Formula; Symmetry; System; Method; Result
ZnPbF6(10-10) surface; #148; 7.6 Å film; vdW-DF3-opt2; conduction band minimum below the vacuum level 8.08 eV
beta-Nb2C; P-31m; (11-20) surface, 10.8 Å film; GAM; density of states within about 0.2 eV of the Fermi energy 0.703 states/eV per atom